DFT-LDA gives NbRu₂In (space group Fm3̄m) a N(E) within ~0.2 eV of EF of 0.106 states/eV per atom. SOGGA gives HfTiZr6 (space group Cmmm) a N(E) within ~0.2 eV of EF of 1.576 states/eV per atom. vdW-DF2 gives TiTaWPt (space group P4mm) a N(E) within ~0.2 eV of EF of 0.779 states/eV per atom, a Fermi-surface average of vF of 3.461 10⁵ m/s, a direction-averaged Drude plasma frequency of 4.213 eV, an ωp (basal plane) of 4.308 eV, a c-axis Drude plasma frequency of 4.018 eV and a directionally averaged resistivity–mean free path product of 11.86 10⁻¹⁶ Ω m². OFR2 predicts that L12 MnPt₃ (space group Pm3̄m) has a N(E) within ~0.2 eV of EF of 0.765 states/eV per atom, a Fermi-surface average of vF of 4.328 10⁵ m/s, a spin polarisation near the Fermi level of 21.45 % and a maximum atom-resolved spin moment of 3.864 μ_B. Measurements on it find an ordered moment of 3.6 μB (Cu3Au type, for Mn, 77 K, atomically ordered). GGA-PBEsol gives ZnNbPt₂ (space group P4/mmm) (in the unit cell of MgNbPt₂) a N(E) within ~0.2 eV of EF of 0.387 states/eV per atom. r²SCAN predicts that MAX-phase Ti₂AlN (uniaxial [11̄00] strain of +2%) has a N(E) within ~0.2 eV of EF of 0.457 states/eV per atom, an E(ε) − E(0) of 4.696 meV per atom and a σ (uniaxial, tension positive) of 5.769 GPa. r2SCAN+SOC predicts that B2 CoGa (space group Pm3̄m) has a N(E) within ~0.2 eV of EF of 0.628 states/eV per atom. DFT-LDA gives Pt3SSe2Te3 (space group P3m1) (+3% uniaxial strain along [1-100], other dimensions held) a N(E) within ~0.2 eV of EF of 0.352 states/eV per atom. DFT-LDA predicts that Hf₂NbCN₂ (space group Imm2) has a N(E) within ~0.2 eV of EF of 0.317 states/eV per atom. GGA-PBEsol gives FrIrF₆ (space group R3̄) a N(E) within ~0.2 eV of EF of 0.986 states/eV per atom, a spin polarisation near the Fermi level of -100 %, a VRH shear modulus G of 4.52 GPa, a Young's modulus (Voigt–Reuss–Hill average) of 11.63 GPa, a c11 of 16.75 GPa and a c12 of 4.56 GPa. HSE predicts that RuPb2 (space group I4/mcm) has a N(E) within ~0.2 eV of EF of 0.509 states/eV per atom. HSE predicts that CoIn2 (space group P4/mmm) has a N(E) within ~0.2 eV of EF of 0.381 states/eV per atom and a Fermi-surface average of vF of 8.954 10⁵ m/s. r2SCAN+D3(BJ)-ATM predicts that ordered Zr₀.₇₅Hf₀.₂₅N (space group Pmm2) has a N(E) within ~0.2 eV of EF of 0.257 states/eV per atom. r²SCAN predicts that Pt₃Cu₂ (space group R3̄m) (at 4 GPa) (remark: doubtful: the average over energy may be far from the value at the Fermi level itself, and can even change the other way) has a N(E) within ~0.2 eV of EF of 0.755 states/eV per atom. SOGGA11 gives VW (space group P2₁/m) a N(E) within ~0.2 eV of EF of 1.003 states/eV per atom, a Fermi-surface average of vF of 3.878 10⁵ m/s and an E − E(Cmmm) of -2.85 meV per atom. GGA-PBEsol predicts that HfRhPtZn (space group I4̄m2) has a N(E) within ~0.2 eV of EF of 0.285 states/eV per atom, a Fermi-surface average of vF of 7.370 10⁵ m/s, a VRH shear modulus G of 75.42 GPa, a Young's modulus (Voigt–Reuss–Hill average) of 201.6 GPa, a c11 of 255.9 GPa and a c12 of 171.0 GPa.